Formula & Symmetry & experiment & Theory & Remark & Formation energy [eV/atom] \\
\hline
Ge1 S3 Sn4 Te2 & #160 & - & DFT-PBEsol & - & -0.34 \\
Cd1 Pb1 S1 Se1 & #186 & - & PET-OMat-S (machine-learned potential) & - & -0.50 \\
Cd2 Se1 Te1 & #160 & - & DFT-PBE & - & -0.53 \\
Pt1 Si2 Ti1 & #31 & - & PET-MAD-S 1.6 (machine-learned potential) & - & -0.59 \\
Al2 Ge1 Mn2 Pb1 & #99 & - & MACE-MPA-0 (machine-learned potential) & - & 0.01 \\
Br6 Ir1 Ti1 & #15 & - & DFT (LDA) & doubtful: it includes the strain energy of another functional's geometry & -1.07 \\
Fe1 Pt1 Si2 & #4 & - & revPBE & doubtful: it includes the strain energy of another functional's geometry & -0.35 \\
Ge3As4 & P31c & - & DFT-r2SCAN & - & 0.12 \\
Ge3 O8 Si1 & #143 & - & DFT-PBE & - & -1.85 \\
In1 O4 Sc1 Zn1 & #160 & - & DFT-PBEsol & - & -2.25 \\
Al1 Ga1 Hf5 N2 Zr1 & #8 & - & PET-MAD-S 1.6 (machine-learned potential) & - & -1.09 \\
ilmenite-type magnesium titanate & - & formation enthalpy = -1571.8 kJ/mol (298 K) & DFT-r2SCAN & - & -3.24 \\